Simulation summary

When an O vacancy with added H near the HfO2/Si(001) interface (in amorphous HfO2, 2.7 Å from interface 1, where the upper (001) face of Si meets HfO2) is calculated with DFT (r2SCAN) (remark: one site in one model; shallow levels aren't counted; the passivant doesn't stay bonded at the defect; a nearby site is lower; a lower state of another sort isn't counted; includes a wider rearrangement of the stack; its depth differs with its charge), the q(EF = E_VBM), Si is 3 e and the q(EF = EC), Si is 1 e. We ran DFT (r2SCAN) on interstitial H near the interface of HfO2/SiO2 on Si(110) (interface 1 (upper (110) face of Si, against SiO2), 6.5 Å deep in Si, 2 bonded Si neighbours when charged +1, 1 when charged -1) (remark: one site in one model; shallow levels aren't counted) and found that its q(EF = E_VBM), Si is 1 e and its q(EF = EC), Si is -1 e. When V_O near an interface of Hf0.5Zr0.5O2/SiO2/Si(001) (3.6 Å into the amorphous Hf0.5Zr0.5O2 from interface 2, the first interface of SiO2 with Hf0.5Zr0.5O2, at a site bonded to 1 Hf + 3 Zr) is calculated with TASK (remark: one site in one model; shallow levels aren't counted; the defect moves or rebonds away from this site; a lower structure may be missing), the q(EF = E_VBM), Si is 2 e and the q(EF = EC), Si is 0.00 e. We ran hybrid DFT (HSE06) on an N vacancy with added F near the Si3N4/Si(001) interface (in the amorphous Si3N4, 3.7 Å away from interface 1) (remark: one site in one model; shallow levels aren't counted) and found that its q(EF = E_VBM), Si is 2 e and its q(EF = EC), Si is 0.00 e. We ran HISS on C at the Si site with added H near the SiO2/Si(001) interface, interface structure 3 (3.6 angstroms inside the silicon from interface 1) (remark: one site in one model; shallow levels aren't counted) and found that its q(EF = E_VBM), Si is 1 e and its q(EF = EC), Si is -1 e. When B substituting for the Si atom at a dangling-bond site (three Si back bonds) near the Si2N2O/Si(001) interface (1.0 angstroms inside the silicon from interface 2) is calculated with hybrid DFT (HSE06) (remark: one site in one model; shallow levels aren't counted), the q(EF = E_VBM), Si is 0.00 e and the q(EF = EC), Si is -1 e.